Computed values

## titanium gold aluminum nitride Ti4Au2AlN2 [P63/mmc]
r²SCAN results
theoretical Eg: 0.0 eV

## titanium tantalum silicide TiTa3Si2 [P21/m], (001) facet
r²SCAN results
surface energy γ: 2.6 J/m^2

## cerium thorium oxide CeThO4 [P63mc]
r2SCAN+rVV10 results
average volume per atom: 14 Å³ per atom

## SnGe5Si2 [I-4]
HSE06 results
theoretical Eg: 0.8 eV

## Ta4Ru2Rh7Pt7 intermetallic [P4/mmm]
r²SCAN results
net magnetic moment μ: 0.0 μB per atom

## V8MnAl [P4/m]
r²SCAN results
shear modulus: 55 GPa
Young's modulus: 145 GPa

## Zr3Ag2Zn2 intermetallic [I4/mmm], neutral zinc vacancy (VZn), Zn-rich growth conditions
r²SCAN results
formation energy E_f: 1.7 eV

## Zr2Cu2Zn15 intermetallic [R-3m]
r²SCAN results
net magnetic moment μ: 0.0 μB per atom

## niobium molybdenum zinc nitride NbMo2ZnN [P4/nmm]
PBEsol results
E_f: -0.4 eV atom⁻¹

## KBa5Po(BO3)3 [I4/mcm]
HSE06 results
theoretical minimum direct band gap: 1.86 eV
theoretical band-gap energy (incl. SOC): 1.72 eV
volumetric mass density: 5.15 g/cc
ΔE vs. competing phases: 22 meV atom⁻¹

## nickel zinc telluride Ni8Zn6Te [P4/mmm]
HSE06 results
theoretical Eg: 0.0 eV

## barium lanthanum oxide Ba26LaO27 [Fm-3m]
r²SCAN results
shear modulus: 37 GPa
Young's modulus: 96 GPa

## Ba8O(O2)7 [C2/m]
r²SCAN results
volumetric mass density: 5.66 g/cc
ΔE vs. competing phases: 4 meV atom⁻¹
cohesive energy: 4.70 eV atom⁻¹

## NaMnZnIn14As16 [C2]
r²SCAN results
net magnetic moment μ: 0.1 μB per atom

## Zr2Ir intermetallic [I4/mcm], (310) facet
r²SCAN results
workfunction: 3.6 eV

## MgSi2B12 [Cm]
r²SCAN results
volumetric mass density: 2.45 g/cc
ΔE vs. competing phases: 80 meV atom⁻¹
cohesive energy: 5.74 eV atom⁻¹